First-principles data

CsCl-type ScRu; r2SCAN; ωp 7.6 eV; RMS Fermi speed 0.71 ×10⁶ m/s; Fermi-level density of states g(EF) summed over spin 0.71 per eV per atom; electron–phonon mass-enhancement parameter λ 0.36; electron–phonon transport coupling constant λtr 0.33; median phonon energy weighted by α_tr²F(ω)/ω 17 meV